First-principles data

- niccolite (nickel arsenide): GGA-PBE density of states within about 0.2 eV of the Fermi level 0.598 states/eV per atom
- CdZnSeTe [R3m], +1.6% biaxial strain in the (0001) plane: PET-MAD-S 1.6 (machine-learned potential) energy relative to the unstrained cell 3.980 meV/atom, mean in-plane stress, positive in tension 1.357 GPa
- trigonal Cd3SeTe2 [No. 156], ordered P3m1 structure with 33% unlike-atom pairs: LDA energy of formation -0.29 eV/atom
- orthorhombic LaSO [No. 64], uniaxial strain ε = -1.5% along [100]: r²SCAN mean electron mass 0.67 m_e
- hexagonal ordered Ta0.2Nb0.8C [No. 187], at the lattice parameters of TaNb4N5: r²SCAN density of states within about 0.2 eV of the Fermi level 0.704 states/eV per atom
- orthorhombic HfZr2TiSi4 [No. 25]: PET-OMat-S (machine-learned potential) volume 17.3 Å³/atom
- wurtzite AlN [P63mc]: r²SCAN+D4 lowest optical phonon at the zone centre (negative if imaginary) 249.8 cm⁻¹, mean electronic relative permittivity 4.188, long-wavelength refractive index (mean over directions) 2.046, birefringence (extraordinary less ordinary index) 0.049; vs experimental value: electronic permittivity 4.6, refractive index 2.15 (wurtzite, 300 K, infrared)
- orthorhombic Sr3ZrSn2O9 [No. 65], (010) plane strained biaxially by -1%: PET-OMAD-S (machine-learned potential) volume 13.4 Å³/atom